{"formula": "CdZnS2", "sg": "Pna21", "case": "Li on Cd's site", "xc": "DFT-HSE06", "remark": "further charges may be stable", "E(+/−) - E_VBM [eV]": 0.38, "E_CBM - E(+/−) [eV]": 2.31}
{"formula": "olivine NaYGeO4", "case": "(101) surface plane, top layer half a layer of Na, then 3 O, from the bulk band edges", "xc": "DFT-r2SCAN", "VBM depth below vacuum [eV]": 5.49}
{"formula": "KNa2P3O9", "sg": "P-1, triclinic", "case": "F_O center, on the 2i (0.39, 0.11, 0.23) site", "xc": "r2SCAN with HSE06 band edges", "no-phonon line energy for hole trapping by the defect in charge state -1 [eV]": 4.14, "reorganization energy for hole capture by the q = -1 defect [eV]": 2.11, "average phonon energy ⟨ħω⟩ for hole trapping at a defect of charge -1 [meV]": 54, "lower bound on the HR factor for hole capture at charge -1": 38.8, "classical barrier height E_b for nonradiative h⁺ capture at q = -1 [eV]": 0.49, "E_em (radiative h⁺ capture, initial charge -1) [eV]": 2.03}
{"formula": "orthorhombic calcium metagermanate perovskite", "case": "Ge_Ca center", "xc": "r2SCAN with HSE06 band edges", "remark": "further charges may be stable", "E(2+/0) - E_VBM [eV]": 2.38, "E_CBM - E(2+/0) [eV]": 1.51}
{"formula": "intermetallic LaNiZn", "sg": "P-62m, hexagonal", "case": "(11-21) surface plane, top layer half a layer of Zn, then Ni and, on the other side, top layer half a layer of Zn, then 2 Ni", "xc": "DFT-r2SCAN", "average surface energy [J/m^2]": 1.06, "mean direction-averaged surface stress (tensile positive) [N/m]": 0.9}
{"formula": "zinc-blende cadmium(II) telluride", "sg": "F-43m, cubic", "case": "H_i center", "xc": "DFT-HSE06", "E(+/−) - E_VBM [eV]": 1.34, "E_CBM - E(+/−) [eV]": 0.17}
{"formula": "bismuth indium telluride (BiInTe2)", "sg": "R3m, rhombohedral", "case": "In_Bi center, under the most favorable growth conditions for the defect", "xc": "r2SCAN+rVV10 with HSE06 band edges", "remark": "further charges may be stable; The perfect crystal gains by a distortion that a defect or a carrier set off in another calculation, so it is probably unstable at 0 K, and these numbers are for the undistorted form", "formation energy in the 0 charge state with the Fermi level at the valence band maximum [eV]": 0.01}
{"formula": "hafnium zirconate", "sg": "Pc, monoclinic", "case": "H_i–Ga_Hf center, ordered mixed crystal", "xc": "DFT-HSE06", "E(+/0) - E_VBM [eV]": 0.55, "E_CBM - E(+/0) [eV]": 5.03, "E(0/2−) - E_VBM [eV]": 4.30, "E_CBM - E(0/2−) [eV]": 1.28}
{"formula": "tetragonal strontium titanium trioxide", "case": "Al_Ti center", "xc": "DFT-HSE06", "remark": "By its imaginary polar vibration the perfect crystal would distort at 0 K, and these numbers are for the undistorted form", "E(+/−) - E_VBM [eV]": 0.61, "E_CBM - E(+/−) [eV]": 2.78}
{"formula": "intermetallic CaIrIn4", "sg": "Pmma, orthorhombic", "case": "(211) surface plane, top layer IrIn, then Ca", "xc": "DFT-r2SCAN", "displacement of surface iridium atoms away from the middle of the slab [Å]": -0.37, "displacement of surface indium atoms away from the middle of the slab [Å]": -0.23}
{"formula": "orthorhombic perovskite LaTmO3", "case": "Tm_i center", "xc": "r2SCAN with HSE06 band edges", "remark": "4f levels left out", "E(0/−) - E_VBM [eV]": 5.19, "E_CBM - E(0/−) [eV]": 1.26, "E(−/2−) - E_VBM [eV]": 5.33, "E_CBM - E(−/2−) [eV]": 1.12, "E(2−/3−) - E_VBM [eV]": 5.36, "E_CBM - E(2−/3−) [eV]": 1.09}
{"formula": "bismuth orthogermanate", "sg": "I-43d, cubic", "case": "V_O center, under the most favorable growth conditions for the defect", "xc": "r2SCAN with HSE06 band edges", "remark": "further charges may be stable", "formation energy with the Fermi level at midgap [eV]": 1.11}
{"formula": "calcium indium sulfide", "sg": "Cccm, orthorhombic", "case": "In_i center", "xc": "DFT-HSE06", "remark": "further charges may be stable", "E(3+/+) - E_VBM [eV]": 0.61, "E_CBM - E(3+/+) [eV]": 2.50, "E(+/0) - E_VBM [eV]": 3.08, "E_CBM - E(+/0) [eV]": 0.02}
{"formula": "zinc-blende gallium monoarsenide", "sg": "F-43m, cubic", "case": "Sn_Ga–Be_Ga center", "xc": "DFT-HSE06", "remark": "shallow levels aren't counted", "only stable defect charge [e]": 0}
{"formula": "intermetallic ZrRhSn", "sg": "P-62c, hexagonal", "case": "(11-22) surface plane, top layer Rh, then Sn and, on the other side, top layer Rh, then ZrRh", "xc": "DFT-r2SCAN", "average surface energy [J/m^2]": 1.42, "mean direction-averaged surface stress (tensile positive) [N/m]": 1.9}
{"formula": "LaAsO3", "sg": "P21/m, monoclinic", "case": "(11-1) surface plane, top layer O, then AsO", "xc": "DFT-r2SCAN", "displacement of surface oxygen atoms away from the middle of the slab [Å]": -0.12}